Computed values

CaWB$_3$ (P2$_1$/m) | r²SCAN | elastic tensor component C$_{44}$ 158 GPa | elastic tensor component C$_{55}$ 116 GPa | elastic tensor component C$_{66}$ 167 GPa | elastic tensor component C$_{15}$ -12.5 GPa | elastic tensor component C$_{25}$ 17.5 GPa | elastic tensor component C$_{35}$ 46.1 GPa
CuMg$_2$V$_2$O$_8$ (P2$_1$/c) | r²SCAN | elastic tensor component C$_{46}$ 4.4 GPa
WNi$_2$Rh$_6$ (C2/m) | r²SCAN | elastic tensor component C$_{44}$ 173 GPa | elastic tensor component C$_{55}$ 117 GPa | elastic tensor component C$_{66}$ 174 GPa | elastic tensor component C$_{15}$ 33.9 GPa | elastic tensor component C$_{25}$ -5.9 GPa | elastic tensor component C$_{35}$ -45.4 GPa
ScZrGa$_4$ (Immm) | r²SCAN | elastic tensor component C$_{11}$ 196 GPa | elastic tensor component C$_{12}$ 87.7 GPa | elastic tensor component C$_{13}$ 58.7 GPa | elastic tensor component C$_{22}$ 103 GPa | elastic tensor component C$_{23}$ 86.0 GPa | elastic tensor component C$_{33}$ 198 GPa